First-principles data

r2SCAN meta-GGA run on Pt9Ga3B4 (platinum gallium boride) in P-62c finished: platinum 5d density of states at the Fermi energy per eV per platinum atom = 0.24, gallium 4s density of states at the Fermi energy per eV per gallium atom = 0.090, gallium 4p density of states at the Fermi energy per eV per gallium atom = 0.22, boron 2p density of states at the Fermi energy per eV per boron atom = 0.16
r2SCAN meta-GGA run on intermetallic La8CoRh5 in I-4 finished: lanthanum 5d density of states at the Fermi energy per eV per lanthanum atom = 0.75, lanthanum 4f density of states at the Fermi energy per eV per lanthanum atom = 0.074, cobalt 3d density of states at the Fermi energy per eV per cobalt atom = 0.53, rhodium 4d density of states at the Fermi energy per eV per rhodium atom = 0.20